## AlB2-type ZrB2 [P6/mmm], +4.5% shear strain between [0001] and [1-100]
PBEsol results
electron-phonon resistivity at 300 K: 5.0 uOhm cm
observed: unstrained ZrB2 (AlB2 type, P6/mmm): resistivity = 9.2 μΩ cm (293 K)

## Ti4CdC2P [P-6m2], on the lattice of Ti4InC2P
PBEsol results
electron-phonon resistivity at 300 K: 29.3 uOhm cm

## L12 YAl₃
r2SCAN results
electron-phonon resistivity at 300 K: 8.0 uOhm cm

## L21 LuCu₂In
r2SCAN results
electron-phonon resistivity at 300 K: 14.2 uOhm cm

## RuCu [Amm2, orthorhombic]
r2SCAN results
electron-phonon resistivity at 300 K: 47.0 uOhm cm

## Sc₄P₃Se [Pm3̄m, cubic]
PBEsol results
electron-phonon resistivity at 300 K: 15.0 uOhm cm

## VNbSiGe [Pmm2, orthorhombic]
PBEsol results
electron-phonon resistivity at 300 K: 20.2 uOhm cm

## InBSb₂ [P4̄m2, tetragonal], under uniaxial strain of +1.6% in the [001] direction
PBEsol results
remark: doubtful
electron-phonon resistivity at 300 K: 73.6 uOhm cm

## Ta₂Mo₃C₂N₃ [P6̄m2, hexagonal]
PBEsol results
electron-phonon resistivity at 300 K: 30.2 uOhm cm

## BaCu₂P₄ [I4/mmm, tetragonal]
PBEsol results
electron-phonon resistivity at 300 K: 68.4 uOhm cm

## VWAuPt [Pmmm, orthorhombic], using the VWRhPt cell parameters
PBEsol results
remark: doubtful: a reported test of magnetic order or of stability may not show what is said of it
electron-phonon resistivity at 300 K: 28.0 uOhm cm

## Sc2C [P63mc]
r2SCAN results
remark: doubtful
electron-phonon resistivity at 300 K: 49.3 uOhm cm

## ordered Ti₀.₅Zr₁.₅Ga [Fmm2, orthorhombic], using the HfZr₃Ga₂ cell parameters
r2SCAN results
electron-phonon resistivity at 300 K: 54.5 uOhm cm

## TiWGe₂Si₂ [C2, monoclinic]
PBEsol results
electron-phonon resistivity at 300 K: 42.2 uOhm cm

## VW₂CN₂ [Amm2, orthorhombic], using the NbW₂CN₂ cell parameters
r2SCAN results
electron-phonon resistivity at 300 K: 29.1 uOhm cm

## Hf₂InC [R3̄m, rhombohedral]
PBEsol results
electron-phonon resistivity at 300 K: 12.3 uOhm cm
observed: Hf2InC (P63/mmc): resistivity = 19 μΩ cm (300 K)

## LaNiAl₂ [Cmcm, orthorhombic]
PBEsol results
electron-phonon resistivity at 300 K: 31.8 uOhm cm

## TiCoSi [P6̄2m, hexagonal]
r2SCAN results
remark: doubtful
electron-phonon resistivity at 300 K: 95.5 uOhm cm

## MoNiGe2 [P4mm], on the lattice of MoNiCu2
PBEsol results
electron-phonon resistivity at 300 K: 18.0 uOhm cm

## Ti₃TaSi₂ [Cmmm, orthorhombic]
r2SCAN results
electron-phonon resistivity at 300 K: 48.2 uOhm cm

## NiCu₂Al [P4/mmm, tetragonal]
PBEsol results
electron-phonon resistivity at 300 K: 6.9 uOhm cm

## ScCoC₂ [P4/nmm, tetragonal]
PBEsol results
electron-phonon resistivity at 300 K: 12.5 uOhm cm

## GaAl₂N₂P [P3m1, trigonal], -2.25% [112̄0] uniaxial strain, lateral dimensions fixed
PBEsol results
electron-phonon resistivity at 300 K: 43.4 uOhm cm

## LaAl₂B₂ [P3̄m1, trigonal]
r2SCAN results
electron-phonon resistivity at 300 K: 20.3 uOhm cm

## SrCaAuAl [Amm2, orthorhombic]
r2SCAN results
electron-phonon resistivity at 300 K: 34.2 uOhm cm

## TaMoIr2 [Pmmm]
PBEsol results
electron-phonon resistivity at 300 K: 11.0 uOhm cm

## Sc₂ZnSi₂ [P4/mbm, tetragonal]
PBEsol results
electron-phonon resistivity at 300 K: 22.2 uOhm cm

## Mg₂ScAu [F4̄3m, cubic]
r2SCAN results
electron-phonon resistivity at 300 K: 26.5 uOhm cm

## MgRhPdZn [F4̄3m, cubic]
PBEsol results
electron-phonon resistivity at 300 K: 4.8 uOhm cm

## RhCu3 [Pmm2]
PBEsol results
electron-phonon resistivity at 300 K: 8.9 uOhm cm

## TiAg₂In [F4̄3m, cubic]
PBEsol results
electron-phonon resistivity at 300 K: 33.3 uOhm cm

## Ba2CuSi [R3m]
PBEsol results
electron-phonon resistivity at 300 K: 70.0 uOhm cm